First-principles data

Within r²SCAN+rVV10, the reaction Zn* + 2 F* + DME(g) → Zn vacancy + ZnF2(DME)(g) (DME = 1,2-dimethoxyethane) at a top Zn atom (originally bonded to 5 F) on ZnF2 (110) (A = 1.65 nm² per surface cell) (remark: not checked against measurements) is found to have a net reaction energy per atom removed of 2.81 eV.
Within r²SCAN+rVV10, the reaction Al* + 3 F* + en(g) → AlF3(en)(g) (en = ethylenediamine) at the added Al atom (originally bonded to 5 F) on α-AlF3(01-12) with a single AlF3 ad-unit (A = 1.92 nm² per surface cell) (remark: not checked against measurements) is found to have a net reaction energy per atom removed of 1.32 eV.
The reaction Cd* + 2 F* + 2 Sn(acac)2(g) → Cd vacancy + Cd(acac)2(g) + 2 SnF(acac)(g) at a top Cd atom (originally bonded to 7 F) on CdF2(111) (1.50 nm² cell) was studied in HSE06-D3(BJ)//r²SCAN+rVV10 (remark: r2SCAN+rVV10 missed its lab check on which materials etch), where its net reaction energy per atom removed equals 2.92 eV.
Within ωB97M-V//r²SCAN+rVV10, the reaction La* + 3 Cl* + 3 Hdmae(g) → La vacancy + La(dmae)3(g) + 3 HCl(g) (dmae = 2-dimethylaminoethoxide) at a top La atom (originally bonded to 8 Cl) on LaCl3(10-10) (1.96 nm² cell) (remark: r2SCAN+rVV10 missed its lab check on which materials etch) is found to have a net reaction energy per atom removed of 5.78 eV.
Within r²SCAN+rVV10, the etch reaction SrF2(s) + CO(g) → SrF2(CO)(g) of SrF2 (bulk) (Fm-3m) is found to have a net reaction energy per atom removed of 4.29 eV.
The reaction Ni* + 2 F* + H(Me2amd)(g) → Ni vacancy + NiF(Me2amd)(g) + HF(g) (Me2amd = N,N'-dimethylacetamidinate) at a top Ni atom (originally bonded to 5 F) on NiF2(110) (1.20 nm² cell) was studied in r²SCAN+rVV10 (remark: this method missed its lab check on which materials etch), where its net reaction energy per atom removed equals 5.19 eV.
Within ωB97M-V//r²SCAN+rVV10, the reaction Hf* + 4 F* + 2 Hdmae(g) → Hf vacancy + HfF2(dmae)2(g) + 2 HF(g) (dmae = 2-dimethylaminoethoxide) at a top Hf atom (originally bonded to 6 F; already out on the surface, 6.3 Å from its lattice site) on fluorinated m-HfO2(-111), F areal density 18.3 × 10¹⁴ cm⁻² (rebuilt surface, 1.31 nm² simulation cell) (remark: r2SCAN+rVV10 missed its lab check on which materials etch; the last uptake includes an O atom's return to its site; the surface has many rebuilt forms, and lower ones may exist; the surface is metastable, as it has a lower form) is found to have a net reaction energy per atom removed of 2.11 eV.
The reaction Ga* + 3 F* + HBr(g) → Ga vacancy + GaF2Br(g) + HF(g) at a top Ga atom (originally bonded to 6 F) on sixfold-coordinated site on GaF3(01-12) (A = 2.01 nm² per surface cell) was studied in r²SCAN+rVV10 (remark: this method missed its lab check on which materials etch), where its net reaction energy per atom removed equals 4.10 eV.
The etch reaction CuCl2(s) + 2 NH3(g) → Cu(NH2)2(g) + 2 HCl(g) of CuCl2 (bulk) (C2/m) was studied in HSE06-D3(BJ)//r²SCAN+rVV10 (remark: only r2SCAN+rVV10 has a lab check's verdict), where its net reaction energy per atom removed equals 3.72 eV.
Within r²SCAN+rVV10, the reaction Sn* + 4 F* + 4 HBr(g) → Sn vacancy + SnBr4(g) + 4 HF(g) at a top Sn atom (originally bonded to 6 F) on SnF4 (001) (A = 1.65 nm² per surface cell) (remark: this method missed its lab check on which materials etch) is found to have a net reaction energy per atom removed of 2.40 eV.
The reaction Mg* + 2 F* + Al(CH3)3(g) → Mg vacancy + MgF(CH3)(g) + AlF(CH3)2(g) at a top Mg atom (originally bonded to 3 O and 3 F) on fluorinated MgO(111), with 13.1 F per nm² (A = 1.22 nm² per surface cell) was studied in r²SCAN+rVV10 (remark: this method missed its lab check on which materials etch), where its net reaction energy per atom removed equals 7.03 eV.
Within ωB97M-V//r²SCAN+rVV10, the reaction Sc* + 3 F* + HNMe2(g) → Sc vacancy + ScF2(NMe2)(g) + HF(g) at a top Sc atom (originally bonded to 6 F) on sixfold-coordinated site on ScF3(100) (A = 1.62 nm² per surface cell) (remark: r2SCAN+rVV10 missed its lab check on which materials etch; includes a rearrangement of the surface; the vacancy's form may be peculiar to r2SCAN+rVV10) is found to have a net reaction energy per atom removed of 5.83 eV.
Within ωB97M-V//r²SCAN+rVV10, the reaction Sn* + 4 F* + NH3(g) → Sn vacancy + SnF4(NH3)(g) at a top Sn atom (originally bonded to 5 O and 1 F) on fluorinated rutile SnO2(110) surface with F coverage of 9.3 nm⁻² (A = 1.29 nm² per surface cell) (remark: not checked against measurements; sensitive to the slab's thickness) is found to have a net reaction energy per atom removed of 4.70 eV.
Within r²SCAN+rVV10, the reaction Mg* + 2 F* + 2 CH3CN(g) → Mg vacancy + MgF2(CH3CN)2(g) at a top Mg atom (originally bonded to 5 F) on MgF2 (110) (A = 1.58 nm² per surface cell) (remark: not checked against measurements) is found to have a net reaction energy per atom removed of 4.38 eV.
The reaction Zr* + 4 F* + 4 Si(CH3)3(OCH3)(g) → Zr(OCH3)4(g) + 4 SiF(CH3)3(g) at the added Zr atom (originally bonded to 6 F) on β-ZrF4(100) slab with one ZrF4 unit added (A = 1.54 nm² per surface cell) was studied in HSE06-D3(BJ)//r²SCAN+rVV10 (remark: r2SCAN+rVV10 missed its lab check on which materials etch), where its net reaction energy per atom removed equals 1.34 eV.
Within RPBE//r²SCAN+rVV10, the reaction Ba* + 2 F* + 2 SiH4(g) → Ba vacancy + BaH2(g) + 2 SiH3F(g) at a top Ba atom (originally bonded to 7 F) on BaF2 (111) (A = 1.48 nm² per surface cell) (remark: r2SCAN+rVV10 missed its lab check on which materials etch) is found to have a net reaction energy per atom removed of 7.01 eV.
Within r²SCAN+rVV10, the reaction Ca* + 2 F* + Zn(C2H5)2(g) → Ca vacancy + CaF(C2H5)(g) + ZnF(C2H5)(g) at a top Ca atom (originally bonded to 7 F) on CaF2(111) (1.52 nm² cell) (remark: this method missed its lab check on which materials etch) is found to have a net reaction energy per atom removed of 8.14 eV.
Within HSE06-D3(BJ)//r²SCAN+rVV10, the reaction Fe* + 3 F* + Al(CH3)3(g) → Fe vacancy + FeF2(CH3)(g) + AlF(CH3)2(g) at a top Fe atom (originally bonded to 5 F) on FeF3(01-12) at its fivefold site (1.33 nm² cell) (remark: r2SCAN+rVV10 missed its lab check on which materials etch) is found to have a net reaction energy per atom removed of 3.48 eV.
Within ωB97M-V//r²SCAN+rVV10, the etch reaction CaO(s) + 2 HCl(g) + 2 NH3(g) → CaCl2(NH3)2(g) + H2O(g) of bulk CaO (Fm-3m) (remark: only r2SCAN+rVV10 has a lab check's verdict) is found to have a net reaction energy per atom removed of -1.13 eV.
Within rev-vdW-DF2//r²SCAN+rVV10, the etch reaction MnCl2(s) + 2 NMe3(g) → MnCl2(NMe3)2(g) of MnCl2 (bulk) (R-3m) (remark: only r2SCAN+rVV10 has a lab check's verdict) is found to have a net reaction energy per atom removed of -0.18 eV.
Within RPBE//r²SCAN+rVV10, the reaction Fe* + 2 Cl* + 2 CH4(g) → Fe vacancy + Fe(CH3)2(g) + 2 HCl(g) at a top Fe atom (originally bonded to 5 Cl) on FeCl2 (10-14) (A = 1.50 nm² per surface cell) (remark: r2SCAN+rVV10 missed its lab check on which materials etch; includes a rearrangement of the surface; its electronic state is in doubt; the vacancy's form may be peculiar to r2SCAN+rVV10) is found to have a net reaction energy per atom removed of 4.26 eV.
Within ωB97M-V//r²SCAN+rVV10, the reaction Ni* + 2 Cl* + THF(g) → NiCl2(THF)(g) at the added Ni atom (originally bonded to 4 Cl) on NiCl2(10-14) with an extra NiCl2 formula unit (A = 1.44 nm² per surface cell) (remark: not checked against measurements) is found to have a net reaction energy per atom removed of 0.38 eV.
Within RPBE//r²SCAN+rVV10, the reaction Pb* + 2 F* + HI(g) → Pb vacancy + PbFI(g) + HF(g) at a top Pb atom (originally bonded to 7 F) on β-PbF2(111) (1.35 nm² cell) (remark: r2SCAN+rVV10 missed its lab check on which materials etch; may include a rearrangement of the surface; the vacancy's form may be peculiar to r2SCAN+rVV10) is found to have a net reaction energy per atom removed of 2.32 eV.
The reaction In* + 3 F* + 3 iPrOH(g) → In vacancy + In(OiPr)3(g) + 3 HF(g) at a top In atom (originally bonded to 6 F) on InF3 (01-12) (A = 1.17 nm² per surface cell) was studied in HSE06-D3(BJ)//r²SCAN+rVV10 (remark: r2SCAN+rVV10 missed its lab check on which materials etch), where its net reaction energy per atom removed equals 5.60 eV.